Simulation summary

r²SCAN predicts that oxygen vacancies in B4 zinc oxide (net charge +2 e) (remark: a lower structure may have been missed; this charge state may not be the stable one) has a distance of the 3 nearest-neighbour Zn atoms from the vacant lattice site of 2.42 Å and a vacancy–Zn distance (4th nearest Zn atom) of 2.51 Å.